1T-TiTe2 (P-3m1), Ge substituting for Ti, 25% Ge by HSE06 hybrid DFT -> D(E) averaged from about 0.4 eV below to about 0.4 eV above EF 0.383 states/eV per atom
Ca2Zn3InGa4 (C222), Hf substituting for Ca, 1 in 6 by HSE06 hybrid DFT -> D(E) averaged from about 0.4 eV below to about 0.4 eV above EF 0.210 states/eV per atom
A15 Ta3Sn by r2SCAN meta-GGA -> D(E) averaged from about 0.4 eV below to about 0.4 eV above EF 0.946 states/eV per atom
ordered TaWS3.5Se0.5 (Cm), S-site Sb (Sb_S) (site 7 of 7), 1 of 21 replaced by r2SCAN meta-GGA -> D(E) averaged from about 0.4 eV below to about 0.4 eV above EF 0.315 states/eV per atom
barium palladium rhodium germanide (BaPdRhGe2) (I-4m2), neutral Ge-on-Rh antisite (Ge_Rh), 25-atom simulation cell by HSE06 hybrid DFT -> D(E) averaged from about 0.4 eV below to about 0.4 eV above EF 0.411 states/eV per atom
Ba2Au4Ga3Sn intermetallic (C222) by HSE06 hybrid DFT -> D(E) averaged from about 0.4 eV below to about 0.4 eV above EF 0.398 states/eV per atom
Ti2Ag3 (I4/mmm) by HISS -> D(E) averaged from about 0.4 eV below to about 0.4 eV above EF 0.410 states/eV per atom, DOS spin polarization near EF 3.18 %, highest spin magnetic moment among all atomic sites 1.231 μB
Sc6InGa5 (Immm) by WC -> D(E) averaged from about 0.4 eV below to about 0.4 eV above EF 0.617 states/eV per atom
Ti3In (Pm-3m), neutral In-on-Ti antisite, 32-atom cell by r2SCAN meta-GGA -> D(E) averaged from about 0.4 eV below to about 0.4 eV above EF 1.226 states/eV per atom
TaNb3W5 intermetallic (Imm2) by DFT (PBEsol) -> D(E) averaged from about 0.4 eV below to about 0.4 eV above EF 0.622 states/eV per atom, mixing energy relative to Nb4W5 and Ta4W5 in the I4/mmm structure -0.338 meV per atom
Zr6MnSn2 intermetallic (P-62m), neutral missing Zr atom (V_Zr) (14-fold site), 27-atom simulation cell by r2SCAN meta-GGA -> D(E) averaged from about 0.4 eV below to about 0.4 eV above EF 0.917 states/eV per atom
ordered W1.5Mo0.5CuAl5 (P4/mmm) by r²SCAN+D3(BJ)-ATM+SOC -> D(E) averaged from about 0.4 eV below to about 0.4 eV above EF 0.126 states/eV per atom
Co3Pd2 (P3m1), Fe substituting for Co (site 6 of 6), 16.7% Fe by r2SCAN meta-GGA -> D(E) averaged from about 0.4 eV below to about 0.4 eV above EF 0.740 states/eV per atom, DOS spin polarization near EF -64.18 %, net spin magnetisation per cell 13.82 μB, highest spin magnetic moment among all atomic sites 3.199 μB
La8Ge5Bi (I-4) by HSE12s+SOC -> D(E) averaged from about 0.4 eV below to about 0.4 eV above EF 0.522 states/eV per atom
MoTaS2Se2 (P-6m2), neutral Ta interstitial (Ta_i), 24-atom simulation cell by SCAN -> D(E) averaged from about 0.4 eV below to about 0.4 eV above EF 0.267 states/eV per atom
rubidium lithium cadmium fluoride (Rb2LiCdF6) (Fm-3m), neutral F interstitial (F_i), 40-atom simulation cell by DFT (PBEsol) (remark: doubtful: the average over energy may be far from the value at the Fermi level itself, and can even change the other way) -> D(E) averaged from about 0.4 eV below to about 0.4 eV above EF 0.476 states/eV per atom
Sn3Ge4Si5 (Pm), Ge-site C (C_Ge) (next to 2 Ge and 2 Si), 1 of 8 replaced by r²SCAN+SOC -> D(E) averaged from about 0.4 eV below to about 0.4 eV above EF 0.109 states/eV per atom
1T-ZrTe2 (P-3m1), Y substituting for Zr, 1 in 9 by HSE06+D3(BJ) -> D(E) averaged from about 0.4 eV below to about 0.4 eV above EF 0.158 states/eV per atom
Sc2Pd3Sn2 intermetallic (R3m), neutral missing Pd atom (V_Pd) (14-fold site), 28-atom simulation cell by r²SCAN+SOC -> D(E) averaged from about 0.4 eV below to about 0.4 eV above EF 0.554 states/eV per atom
scandium nickel silicide (ScNi2Si) (P63/mmc), neutral Ni-on-Si antisite (Ni_Si), 32-atom simulation cell by r2SCAN meta-GGA -> D(E) averaged from about 0.4 eV below to about 0.4 eV above EF 0.557 states/eV per atom
Ca2PtZn3Ga4 intermetallic (P-4m2), Ca-site Zr (Zr_Ca), 1 of 8 replaced by r²SCAN+SOC -> D(E) averaged from about 0.4 eV below to about 0.4 eV above EF 0.381 states/eV per atom
Y4Ni2InSn4 intermetallic (P-1) by r2SCAN meta-GGA -> D(E) averaged from about 0.4 eV below to about 0.4 eV above EF 0.439 states/eV per atom
HfFe6Ga6 intermetallic (Immm), neutral missing Ga atom (V_Ga) (site 3 of 3), 26-atom simulation cell by AM05 -> D(E) averaged from about 0.4 eV below to about 0.4 eV above EF 0.681 states/eV per atom, DOS spin polarization near EF -29.20 %, net spin magnetisation per cell 22.72 μB, highest spin magnetic moment among all atomic sites 2.049 μB
PdRhRu12 intermetallic (P2/m) by DFT-LDA -> D(E) averaged from about 0.4 eV below to about 0.4 eV above EF 1.097 states/eV per atom